{"compound": "potassium lutetium sulfide (KLuS₂)", "space_group": "No. 166", "method": "r²SCAN, of the electrons alone, at long wavelengths", "refractive index": 2.128, "birefringence": 0.256}